Q: What does HSE06-D3(BJ)//r²SCAN+rVV10 give for the reaction Si-O-H* + AlMe3 → Si-O-AlMe2* + CH4 (next cycle's ligand exchange; following O-H* + SiCl4 → O-SiCl3* + HCl and then O-SiCl3* + H2O → O-SiCl2(OH)* + HCl and then O-SiCl2(OH)* + H2O → O-SiCl(OH)2* + HCl and then O-SiCl(OH)2* + H2O → O-Si(OH)3* + HCl; the grafted Si is bonded to one O of the surface) on α-cristobalite SiO2(101) with 4.9 single silanols per nm² (1.63 nm² cell) (remark: r2SCAN+rVV10 missed its lab check on barriers)?
A: The ΔE‡ relative to the adsorbed reactants is 0.52 eV, the transition state energy E_TS referenced to the non-interacting reactants is -0.66 eV and the backward activation energy from the adsorbed product complex is 1.58 eV.

Q: What does ωB97M-V/C-PCM//B3LYP-D4 give for water attack on the Si-O bond of Si(OH)3-OH, assisted by NH3, in aqueous solution (3 further explicit waters, etchant at 1 mol/L, associative path) (remark: this method missed its lab check; in ωB97M-V/SMD it lies below a neighboring minimum, so is no barrier from that side)?
A: The Gibbs free energy change from the isolated reactants to the second transition state (hydrogen transfer) at 25 °C is 54.6 kJ/mol and the ΔG(TS3, H transfer) vs. separated reactants at 25 °C is 53.6 kJ/mol.

Q: What does rev-vdW-DF2 give for the (0001) face of titanium with one carbon atom incorporated substitutionally in its first atomic layer (C relaxes off the site) (remark: this method missed its lab check on pure metals; magnetic, but relaxed without spin)?
A: The substitution energy of C for Ti (C referenced to gas-phase CH4 minus 2 H2, Ti to solid Ti) is 0.77 eV.

Task: estimate the r²SCAN+rVV10 result for the reaction Si-O + HCl → Si-Cl + H-O of one molecule with one Si-O bond in amorphous SiO_x (x = 1.75) in a supercell of composition Si40O70 (at one 1.62 Å bond picked as typical, with the attacked Si bonded to 4 O, and the leaving O to 2 Si at an angle of 127° to the bond, with the molecule beside it, before it reacts) (remark: the glass is a bond-switching model).
Answer: net Bader charge of the silicon atom under attack 3.26 e, Bader charge on the leaving O atom -1.63 e, Bader charge of the molecule-derived Cl -0.34 e and AIM charge on the hydrogen atom being transferred 0.34 e

Task: estimate the DFT (PBEsol) result for titanium atoms randomly occupying molybdenum lattice sites in Mo (No. 229) (12.0 per 100 lattice sites).
Answer: density of states at the Fermi level 0.53 states/(eV atom)

Task: estimate the HSE06 ΔSCF result for an added P atom (bonded to 2 Si at 2.23 to 2.24 Å and 1 Al at 2.64 Å; 0.5 Å into the Si from the interface) at a Si dangling bond (backed by two Si and one O) with P in place of the Si (charge -2; 0.5 Å into the Si from the interface) in a stack of Si(001)–Al2O3 interface (remark: atoms' shifts narrowly missed their lab check; one small model of the interface; includes a wider rearrangement of the stack; the defect has rebonded away from its first site).
Answer: P 2p3/2 BE (vs. Si VBM, calibrated to one measured peak) 126.71 eV

Q: What does harmonic transition-state theory on RPBE//rev-vdW-DF2 give for the reaction Si(CH3)3(OCH(CH2N(CH3)2)(CH3))* → dmap* + Si(CH3)3* on Ni(111) (dmap: 1-dimethylamino-2-propoxide)?
A: The lg(k_rev/s⁻¹) at 300 °C, site-normalised, unit coverages is -4.4 and the log10 of the reactive sticking coefficient at 300 °C is -31.2.

Task: estimate the binary-encounter-Bethe (BEB) theory on G0W0 levels//ωB97X-D3(BJ) result for gaseous Ta(NEt)I3 (name: (ethylimido)triiodotantalum) (remark: not checked against measurements).
Answer: k_ion (Maxwellian electrons, k_BT = 2 eV) 1.4e-15 m³/s, k_ion (Maxwellian electrons, k_BT = 3 eV) 9.9e-15 m³/s, k_ion (Maxwellian electrons, k_BT = 5 eV) 5.6e-14 m³/s and k_ion (Maxwellian electrons, k_BT = 10 eV) 2.5e-13 m³/s

Q: What does binary-encounter-Bethe (BEB) theory on G0W0 levels//ωB97X-D3(BJ) give for gaseous AlH(OH) (name: hydrido(hydroxo)aluminium) (remark: not checked against measurements)?
A: The k_ion (Maxwellian electrons, k_BT = 2 eV) is 3.5e-16 m³/s, the k_ion (Maxwellian electrons, k_BT = 3 eV) is 2.1e-15 m³/s, the k_ion (Maxwellian electrons, k_BT = 5 eV) is 1.1e-14 m³/s and the k_ion (Maxwellian electrons, k_BT = 10 eV) is 4.7e-14 m³/s.

Q: What does RPBE-D3(0) on r²SCAN+rVV10 geometries give for one H atom on free-standing graphene with a six-atom hole (one ring) whose 6 rim atoms each carry one H (at the transition state for passing through) (remark: changing places with one of the sheet's atoms may be far easier; changing places with one of the sheet's atoms is probably far easier)?
A: The net spin magnetic moment μ_s is 1 Bohr magnetons.

Task: estimate the DFT (r2SCAN) result for Pd at the coincidence interface of Mo(110) with N-terminated TiN(111) (substituting on the most open Mo site, one solute atom per 0.98 nm², matched at 14:13 surface cells, rotated by 0.8°, TiN strained by 0.2% and -2.7%) (remark: not checked against measurements; an idealized interface, with no sites tried inside the TiN).
Answer: dopant or impurity segregation energy, bulk Mo substitutional site as zero (negative if trapped) -0.49 eV

Q: What does harmonic transition-state theory on RPBE//rev-vdW-DF2 give for the reaction SiHBr* → SiBr* + H* on Si-terminated Mo5Si3(110)?
A: The log₁₀ of the forward rate constant k_f (s⁻¹) at 200 °C is 9.0, the log₁₀ of the forward rate constant k_f (s⁻¹) at 300 °C is 9.7, the log₁₀ of the forward rate constant k_f (s⁻¹) at 400 °C is 10.1 and the lg(k_rev/s⁻¹) at 300 °C, site-normalised, unit coverages is 7.4.

Task: estimate the hybrid DFT (HSE06) result for the Na_Al defect in AlN (charge +2, spin 1, about C3v symmetry, nucleus: N with 3 Al at 1.91 Å and 1 Na at 2.28 Å, 3.58 Å from the atom with the most spin) (remark: the ground state is unsure; may be spin-contaminated).
Answer: ¹⁴N A-tensor eigenvalue of smallest magnitude 7.83 MHz, ¹⁴N principal hyperfine coupling constant (middle by magnitude) 7.83 MHz, A(¹⁴N) principal value (largest in magnitude) -43.5 MHz and core-polarization correction to the ¹⁴N Fermi-contact hyperfine coupling 16.9 MHz

Task: estimate the r²SCAN+rVV10 on rescaled r²SCAN geometries result for the S_i defect in TiAlN2 (No. 141) (most stable site, S taken from S2 gas) (remark: not checked against measurements; the small cell strains the interstitial, raising its energy).
Answer: solution energy without ZPE correction 5.49 eV and solution energy with zero-point vibrational energy (ZPVE) evaluated at the r2SCAN level 5.55 eV

Task: estimate the harmonic transition-state theory on rev-vdW-DF2 result for the reaction CoH(tmeda)Cl* → Co(tmeda)Cl* + H* on Co(0001) (tmeda: tetramethylethylenediamine) (remark: this method missed its lab check on barriers; only an estimate, as no saddle converged).
Answer: log₁₀ of the forward rate constant k_f (s⁻¹) at 200 °C 8.5, log₁₀ of the forward rate constant k_f (s⁻¹) at 300 °C 9.2 and log₁₀ of the forward rate constant k_f (s⁻¹) at 400 °C 9.8

Task: estimate the r²SCAN+rVV10 result for the band of the Si-H stretch of SiH bonded to two Cl and Si (one mode per cell) at the reacting site after the step SiHCl3(g) → SiHCl2* + Cl* (at the two atoms of one dimer (bare Si and bare Si)) on otherwise Cl-covered Si(001)-2×1 (2.4 nm² cell) (remark: the product may have lower forms).
Answer: harmonic vibrational frequency 2236 cm⁻¹, fundamental frequency in the Morse oscillator model 2157 cm⁻¹ and ω_harm (D in place of H) 1608 cm⁻¹

Task: estimate the r²SCAN ΔSCF result for Mn at a substitutional site in cubic diamond (C) (charge -1, atom: C with 3 C at 1.51 Å and 1 Mn at 1.74 Å, 1.7 Å from the defect) (remark: such values missed their lab check; one k-point can split like atoms by about 0.3 eV).
Answer: C 1s binding energy shift with respect to the pristine bulk -2.87 eV, C 1s BE shift due to initial-state effects, relative to the perfect lattice -2.70 eV and final-state contribution to the C 1s core-level shift relative to the perfect crystal -0.17 eV

Task: estimate the rev-vdW-DF2 result for the dissociation of adsorbed CH3CH2I into adsorbed C2H5 and I on I-precovered Ir(111) (4.8 I atoms per nm²) (1.03 nm² cell) (remark: this method missed its lab check on clean surfaces' barriers; further bonds break past the saddle).
Answer: energy barrier for the surface reaction from the adsorbed initial state 0.32 eV, reverse E_a relative to isolated adsorbed products 0.96 eV and ΔE_TS relative to the clean surface (gas-phase reference for both) 0.69 eV

Q: What does rev-vdW-DF2 give for Al(CH3CH(CH2)CH3)2(Me-amd) adsorbed on Al/Cu-terminated θ-CuAl2(101) (Me-amd: N,N'-dimethylacetamidinate) (remark: this method missed its lab check on binding energies)?
A: The ΔG_ads (harmonic approximation, 200 °C, 10 Pa) is 0.02 eV, the ΔG_ads (harmonic approximation, 300 °C, 10 Pa) is 0.35 eV and the ΔG_ads (harmonic approximation, 400 °C, 10 Pa) is 0.67 eV.

Task: estimate the hybrid DFT (HSE06) result for the (Cd_In + Cd_In) complex in InP (charge -1, spin 1/2, about C2v symmetry, nucleus: P with 3 In at 2.54 to 2.55 Å and 1 Cd at 2.58 Å, 4.14 Å from the atom with the most spin, mean of 2 alike) (remark: probably depends on the cell's size; the isotropic part lacks core polarization).
Answer: smallest-magnitude principal value of the ³¹P hyperfine tensor 14.2 MHz, middle principal phosphorus-31 HFC value by magnitude 15.2 MHz and ³¹P HFC A_zz (principal value of largest magnitude) 130 MHz

Q: What does hybrid DFT (HSE06) give for an O vacancy in the interfacial region of orthorhombic HfO2(100) on amorphous SiO2 (5.7 Å into the orthorhombic HfO2 from interface 2, at a site bonded to 3 Hf, Fermi level at the VBM of orthorhombic HfO2, against O2 molecules) (remark: one site in one model; a nearby site is lower; a lower state of another sort isn't counted; not checked against measurements)?
A: The formation energy (q = +2) is -1.14 eV.

Q: What does ωB97M-V//r²SCAN+rVV10 give for the reaction Sc(NMe3)2* + 3 F* → Sc vacancy + ScF3(NMe3)2(g) at a top Sc atom (originally bonded to 5 F) on ScF3(100) slab at its fivefold-coordinated site (1.62 nm² cell) (remark: not checked against measurements; a state may be metastable; includes a rearrangement of the surface; the vacancy's form may be peculiar to r2SCAN+rVV10)?
A: The E_des of the etch product is 3.84 eV.

Task: estimate the RPBE on rescaled r²SCAN geometries result for a suspended (010)-oriented film, 0.62 nm in thickness, of TiSi2 (No. 70) (with a the shortest axis and c the longest, 9 atomic layers, both faces Si-terminated and cut 0.72 Å above the next Ti layer, with 4.9 N atoms/nm² adsorbed in an ordered layer on the top face) (remark: not checked against measurements; partly reconstructed from the ideal cut).
Answer: adsorption energy per N atom relative to ½ N2 (negative = bound, no ZPE) -0.21 eV

Task: estimate the HSE06 on r²SCAN geometries result for an O atom (bonded to 4 In; 3.45 Å from the defect) at an O vacancy with one H 2.4 Å away (charge -1; as H on metal; the missing O was bonded to 2 In, 1 Ga and 1 Zn; the metals nearest to the vacant site are In at 1.5 Å, In at 1.8 Å, Zn at 2.6 Å, Ga at 2.9 Å and Zn at 3.7 Å) in amorphous In-Ga-Zn-O (In:Ga:Zn = 5:1:3) (remark: such values missed their lab check; a learned potential made the glass; it may ionize in a larger cell; metals trap two of the electrons, and in HSE06 such forms are almost never as stable as charge +1).
Answer: oxygen-17 quadrupolar coupling C_Q -1.21 MHz

Task: estimate the r²SCAN with HSE06 band edges result for the Co_Ga defect in GaAl3P4 (No. 215) (an ordered alloy) (remark: this method missed its lab check).
Answer: most positive stable charge 1 e and q_min (lowest stable charge state) -1 e

Task: estimate the optB88-vdW on rev-vdW-DF2 geometries result for an ordered monolayer of the carboxylic acid C12H25NO2 (R-COOH → RCOO* + ½ H2, R = 11-aminoundecyl) on pristine TiN(100) (remark: this kind of calculation missed its lab check).
Answer: most favourable monolayer density in terms of energy per molecule (of 3.2, 3.74 and 4.48) 4.48 molecules/nm²

Q: What does transition-state theory on RPBE with PBEsol's prefactor give for a single Ag adatom at a densely packed step edge of Nb(110) (remark: the same calculation in r2SCAN+rVV10 missed its lab check on barriers; the slab's magnetism may be an artefact)?
A: The ledge-diffusion hop rate per path along the step bottom at 25 °C is 4.2e+08 s⁻¹, the ledge-diffusion hop rate per path along the step bottom at 100 °C is 2.2e+09 s⁻¹, the ledge-diffusion hop rate per path along the step bottom at 250 °C is 1.5e+10 s⁻¹ and the ledge-diffusion hop rate per path along the step bottom at 400 °C is 4.2e+10 s⁻¹.

Q: What does HISS give for a P vacancy near the interface of pseudomorphic In0.5Ga0.5As on InP(001) (2.3 Å into the InP from interface 1, at a site bonded to 4 In) (remark: one site in one model; the same calculation in HSE06 missed its lab check)?
A: The effective correlation energy U (negative for negative-U behavior), charge state +2 is -0.38 eV, the effective correlation energy U (negative for negative-U behavior), charge state +1 is 1.13 eV and the effective correlation energy U (negative for negative-U behavior), charge state 0 is -0.13 eV.

Q: What does hybrid DFT (HSE06) give for Be on Ga's site next to Li on Ga's site in beta-Ga2O3 (C2/m) (charge 0, spin 1/2, on the Ga site with 4 O at a mean 1.84 Å and the Ga site with 4 O at a mean 1.84 Å, about C1 symmetry, nucleus: Ga with 4 O at 1.82 to 1.87 Å, 1.87 Å from the atom with the most spin)?
A: The ⁶⁹Ga quadrupole coupling constant is -20.9 MHz, the quadrupole asymmetry parameter is 0.59, the net unpaired spin inside the atomic Voronoi polyhedron is -0.004 electrons, the l = 0 projected spin population in the atom's PAW sphere is -0.004 electrons, the integrated p spin density inside the atomic PAW sphere is -0.007 electrons and the integrated d spin density inside the atomic PAW sphere is 0.005 electrons.

Q: What does hybrid DFT (HSE06) give for the Rh_i defect in alpha-Al2O3 (No. 167) (charge 0, spin 1/2, about C1 symmetry, nucleus: Al with 5 O at 1.80 to 1.98 Å, 2.42 Å from the atom with the most spin)?
A: The ²⁷Al quadrupolar coupling constant is 5.29 MHz, the quadrupole asymmetry parameter is 0.49, the net unpaired spin inside the atomic Voronoi polyhedron is -0.010 electrons, the l = 0 projected spin population in the atom's PAW sphere is -0.002 electrons, the integrated p spin density inside the atomic PAW sphere is -0.003 electrons and the integrated d spin density inside the atomic PAW sphere is -0.001 electrons.

Task: estimate the DFT (r2SCAN) result for interstitial C next to a vacancy of Ti in TiSi (Pnma) (remark: only metastable, as the same atoms are lower as a pair).
Answer: point-defect relaxation volume from a 192-site supercell calculation -3.8 Å3, shortest defect–Si distance 2.01 angstrom, C–vacancy-centre distance 1.51 angstrom and Bader charge of the C defect atom -2.28 e

Task: estimate the PBEsol ΔSCF on r²SCAN+rVV10 geometries result for a C atom (in C4F5; bonded to 2 F and 2 C) of reacted octafluorocyclobutane (split into C4F5 (on N and Si) and 3 × F (on Si)) on bare (0001) face of beta-Si3N4 (coverage 0.67 per nm²) (remark: its lab check passed, but had no case like this; the surface is metastable, as it has a lower form; other products may be lower; less sure, as electrons probably drifted into a level that the hole pulls down).
Answer: C 1s core ionization energy (relative to the vacuum level of the surface with no adsorbate, calibrated using one experimental peak) 295.16 eV